First-principles data

Q: What does LDA give for BaCrF₆ (#166) (+0.5% biaxial strain in the (0001) plane)?
A: The DOS within ~0.2 eV of EF is 0.925 states/eV per atom, the spin polarization P close to the Fermi level is 100 % and the largest single-site spin moment (m_max) is 1.857 μB.

Q: What does HSE06 give for Sc₃Pd₂Au (#123) (on the lattice of Sc3Pd2Cu)?
A: The calculated electronic band gap is 0.00 eV.

Q: What does r2SCAN give for bismuth dioxide (#15) (+2% uniaxial strain along [001])?
A: The d_max from O to its first coordination shell is 2.330 Å and the average strain perpendicular to the loading direction is -0.224 %.

Q: What does HSE06 give for Na₂SiP₂ (#72)?
A: The calculated direct band gap is 2.048 eV.

Q: What does MS2 give for CdSnO3 (R3c) (remark: doubtful: it includes the strain energy of another functional's geometry)?
A: The enthalpy of formation is -1.49 eV per atom.

Q: What does LDA give for BaPb₂SrO₄ (#123)?
A: The enthalpy of formation is -2.28 eV per atom.

Task: estimate the PET-OMat-S (machine-learned potential) result for MgCdHg₄Te₆ (#156).
Answer: lowest q = 0 optical phonon frequency ν_opt (minus sign if imaginary) 15.75 cm-1

Q: What does PBEsol give for BiSb3Nb4O16 (P1) (remark: doubtful: the cell isn't fully relaxed)?
A: The aggregate compressional wave velocity VP is 4.405 km s⁻¹, the transverse acoustic velocity vT in polycrystalline form is 2.388 km s⁻¹ and the Debye temperature (elastic) is 332.9 K.

Task: estimate the rVV10 result for Li₂H₆S₃O (#8).
Answer: Voigt–Reuss–Hill shear modulus 4.61 GPa, VRH Young's modulus 12.31 GPa, highest zone-center phonon frequency of the computed cell 3650 cm-1 and Poisson's ratio from the Hill-averaged bulk and shear moduli 0.337

Task: estimate the PET-MAD-S 1.6 (machine-learned potential) result for MgCd₃TeS₃ (#8).
Answer: Voigt–Reuss–Hill shear modulus 16.03 GPa, VRH Young's modulus 43.68 GPa, highest zone-center phonon frequency of the computed cell 335.9 cm-1, enthalpy of mixing ΔH_mix from the I4̄2m end members MgCd₃Te₄ and MgCd₃S₄ 25.39 meV/atom, Poisson's ratio from the Hill-averaged bulk and shear moduli 0.363 and aggregate compressional wave velocity VP 4.057 km s⁻¹

Q: What does r2SCAN give for BeZnTe₂ (#8)?
A: The enthalpy of formation is -0.50 eV per atom.

Q: What does PBEsol give for BaSr₂CaO₄ (#65) (-2.4% biaxial strain in the (001) plane)?
A: The volume is 16.4 Å3/atom.